DFT results

Formula, Symmetry, System, Method, Adsorption energy of H2O by the try's functional [eV]
HfTi2O6(103) slab, #141, -, r2SCAN+rVV10, -1.22
CsAgHg2Si2Te6, P-1, (010) surface, r2SCAN+rVV10, -0.47